According to r2SCAN, Ba₂Sr₃Ge₃Si₄ (P-62m) has an electrons per atom (filled shells, Ba 5p) of 6.0, a band centre from the Fermi level (filled shells, Ba 5p) of -13.88 eV, an electrons per atom (filled shells, Ge 4s) of 1.6, a band centre from the Fermi level (filled shells, Ge 4s) of -8.33 eV, an electrons per atom (filled shells, Ge 4p) of 3.5 and a band centre from the Fermi level (filled shells, Ge 4p) of -2.27 eV.
According to r2SCAN+rVV10 shifted to the HSE06 gap, Rb3YU2Te6 (C2/m) has a computed onset above band gap of 0.02 eV, an onset of direct absorption at 10 per μm of 1.53 eV, a direct absorption at 589 nm of 4.5 per μm and an efficiency of an ideal solar cell 0.5 μm thick by direct absorption of 31.3 %.
According to r2SCAN, K₄ZnW₃O₁₂ (P-1) has a bulk over shear modulus of 2.21, a longitudinal sound speed of 3.30 km/s, a transverse sound speed of 1.75 km/s, a mean sound speed of 1.96 km/s, a Debye temperature of 224 K and a minimum lattice thermal conductivity of 0.56 W/(m K).
According to r2SCAN+U, KNaCe₂Br₈ (P2/m) has an electron mass (along b) of 15 m_e.
According to r2SCAN+rVV10, C₈H₄N₂S₂ (P2₁/c) has a field gradient Vzz (N) of -7.92 ×10²¹ V/m², a field gradient's asymmetry (N) of 0.07, a quadrupole coupling size (N) of 3.91 MHz, a highest NQR line (N) of 3.00 MHz, a field gradient Vzz (S) of 16.4 ×10²¹ V/m² and a field gradient's asymmetry (S) of 0.71.
According to r2SCAN+rVV10, Mg2CdSeS2 (Cmc21) has a mean electron effective mass of 0.25 electron masses.
According to r2SCAN+U, lithium hexafluoroferrate (Pna2₁) has a hole mass (along c) of 14 m_e and a hole mass (along a) of 34 m_e.
At the r2SCAN+U level, Ba₂BiCoO₆ (I4/mmm) shows an energy above hull of 15 meV/atom, a density of 7.50 g/cm³ and a formation energy with spin-orbit coupling of -1.959 eV/atom.
At the r2SCAN level, 413 MAX phase AlTi₄N₃ shows a states at the Fermi level of 0.15 per eV per atom.
At the r2SCAN level, LaMg₉Zn₃ (C2/m) shows a reflectance (450 nm) of 75 %, a reflectance (550 nm) of 76 %, a reflectance (633 nm) of 77 % and a reflectance (650 nm) of 77 %.
At the r2SCAN+rVV10 level, RbTbSeS (R3m) (remark: 4f levels left out) shows an energy above hull of 5 meV/atom and a density of 5.15 g/cm³.
At the r2SCAN level, Ni₂PdGe₂ (Pm) shows a volume of 13.4 Å³ per atom.
According to r2SCAN, phoenicochroite (basic lead chromate) has a field gradient Vzz (Cr) of -1.19 ×10²¹ V/m², a field gradient's asymmetry (Cr) of 0.41, a quadrupole coupling size (Cr) of 4.32 MHz and a highest NQR line (Cr) of 2.22 MHz.
According to r2SCAN, K₄SrU₃O₁₂ (Im-3m) has a field gradient's asymmetry (U) of 0.00.
At the r2SCAN level, ordered ScGa₀.₅Al₀.₅ (Pmma) shows a field gradient Vzz (Ga) of -0.49 ×10²¹ V/m², a field gradient's asymmetry (Ga) of 0.62, a quadrupole coupling size (Ga) of 2.02 MHz, a highest NQR line (Ga) of 1.07 MHz, a field gradient Vzz (Al) of 0.12 ×10²¹ V/m² and a field gradient's asymmetry (Al) of 0.29.
According to r2SCAN+rVV10, Ca₂SnBi₄ (I4/mmm) has an interband ε2 (0.5 eV) of 81, an interband ε2 (0.75 eV) of 50, an interband ε2 (1 eV) of 33, an interband ε2 (1.25 eV) of 23, an interband ε2 (1.5 eV) of 17 and an interband ε2 (2 eV) of 10.